Calculated properties

| Formula | Symmetry | Case | Functional | Remark | Result |
|---|---|---|---|---|---|
| TiSiO4 | Cmc2_1 | - | r²SCAN | - | shear modulus 68 GPa; Young's modulus 148 GPa |
| HfP2O7 | P-1 | - | r²SCAN | - | bulk modulus 46 GPa |
| Rb4LiSn8TeBr3Cl16 | P1 | - | HSEsol | - | formation energy -1.28 eV per atom |
| Si7C | P-43m | - | r²SCAN | - | formation energy 0.19 eV per atom |
| α-Y2Si2O7 | P-1 | - | r²SCAN | - | free path beyond which half of the heat is carried at 300 K by the Boltzmann equation in r2SCAN 8.5 nm; share of the heat-carrying phonons' scattering that is by four-phonon collisions at 300 K by the Boltzmann equation in r2SCAN 9.0 % |
| MnFeS2 | P-3m1 | - | r²SCAN | the magnetic order is undecided | largest atomic moment 4.18 μB; magnetisation 0.18 T; size of the spin polarisation at Fermi level 100 %; lead of parallel spins over the best other order -154 meV per magnetic atom |
| Ca2P | R-3m | - | r²SCAN | - | volume 34.0 Å³ per atom |
| GaAlTe2 | R3m | temperature: 600, bands: hse06, carriers: electrons, doping: 19 | perturbation theory (r2SCAN) | - | electronic permittivity, as AMSET was given it 7.8 |
| HgGa2O4 | Fd-3m | compare: mixture | RPBE | - | volume in RPBE 12.61 Å³ per atom; formation energy in RPBE -1.158 eV per atom |
| TiGe3O8 | Cmmm | - | HSE06 | - | computed least direct gap 3.78 eV; computed band gap with spin-orbit coupling 3.54 eV; density 5.71 g/cm³; energy above competing phases 33 meV/atom |
| NaFeS2 | I-42d | (110) surface | r²SCAN | - | surface energy 0.57 J/m² |
| Mg4InAsSe4 | R3m | (10-11) surface | r²SCAN | may be polar | surface energy 0.63 J/m² |